Simulation summary

Q: What does r2SCAN give for Mg2Au [Pnma]?
A: The DOS within ~0.4 eV of E_F is 0.314 states/eV per atom.